First-principles data

Sb-site Te in cubic aluminum antimonide (N_defect = 1e20 cm^-3, charge state +1, free-carrier scattering omitted) was studied in r2SCAN + T-matrix and Boltzmann transport (remark: this method missed its lab check on dopants that give free carriers; the defect's scattering is probably a little low), where its lattice thermal conductivity at 300 K with defect scattering from force-constant changes only equals 54.3 W m⁻¹ K⁻¹.
Ga-site B in zinc-blende gallium(III) phosphide (F4̄3m) (electrically neutral) was studied in HSE06 (partly with r2SCAN force constants) + T-matrix and Boltzmann transport (remark: the same calculation in r2SCAN missed its lab check), where its κ_lat(300 K) at a defect concentration of 1×10¹⁷ cm⁻³ equals 114 W m⁻¹ K⁻¹, its phonon heat conductivity for 1 × 10¹⁸ defects per cubic centimetre at 300 K equals 113 W m⁻¹ K⁻¹, its κph (T = 300 K, n_def = 1 × 10¹⁹ cm⁻³) equals 103 W m⁻¹ K⁻¹, its κph (T = 300 K, N_def = 1 × 10²⁰ cm⁻³) equals 64.0 W m⁻¹ K⁻¹ and its lattice thermal conductivity (LTC) with 1 × 10^21 defects/cm^3 at T = 300 K equals 24.4 W m⁻¹ K⁻¹.
Within HSE06 (partly with r2SCAN force constants) + T-matrix and Boltzmann transport, an O interstitial defect in hexagonal gallium(III) nitride (q = -2, defect density 1×10²⁰ cm⁻³, without phonon-carrier scattering, orientational average) (remark: the same calculation in r2SCAN missed its lab check on dopants that give free carriers; the defect's scattering is probably a little low) is found to have a LTC at 300 K with a 20 nm boundary MFP of 15.5 W m⁻¹ K⁻¹, a LTC at 300 K with a 100 nm boundary MFP of 31.2 W m⁻¹ K⁻¹ and a LTC at 300 K with a 1000 nm boundary MFP of 55.2 W m⁻¹ K⁻¹.
Si-site Ir in 4H-silicon carbide (P6₃mc) (4H polytype, Si(h) site, q = +1, no phonon-carrier scattering, directionally averaged) was studied in HSE06 (partly with r2SCAN force constants) + T-matrix and Boltzmann transport (remark: the same calculation in r2SCAN missed its lab check on dopants that give free carriers; the defect's scattering is probably a little low; rough, as it's largely extrapolated to long waves; from a small supercell, whose images affect the defect strongly), where its lattice thermal conductivity (LTC) with 1 × 10^21 defects/cm^3 at T = 300 K equals 39.8 W m⁻¹ K⁻¹.